DFT results

r2SCAN+rVV10//rev-vdW-DF2 gives atomic O adsorbed on Ir(211) precovered with 5.5 O per nm² (1.82 nm² cell) (remark: the same calculation in rev-vdW-DF2 missed its lab check on clean surfaces; the search may have missed a lower arrangement of the layer) an E_form using H2O gas and H2 gas as references of 0.87 eV.